Computed values

| Formula | Case | Functional | Average Pb-host bond distance d$_{avg}$ (surface atomic layer) [Å] | ⟨d(Pb–host)⟩ for Pb in atomic layer 2 [Å] | Mean length of the Pb atom's bonds to the host (in the third atomic layer (between the dimer rows)) [Å] | Mean length of the Pb atom's bonds to the host (in the third atomic layer (under a dimer row)) [Å] | Mean length of the Pb atom's bonds to the host (in the fourth atomic layer (between the dimer rows)) [Å] | Mean length of the Pb atom's bonds to the host (in the fourth atomic layer (under a dimer row)) [Å] |
|---|---|---|---|---|---|---|---|---|
| clean Si(001)-(2×1) surface | neutral Pb atom on Si's site, 2.36 nm² cell | r2SCAN+rVV10 | 2.77 | 2.69 | 2.62 | 2.81 | 2.61 | 2.59 |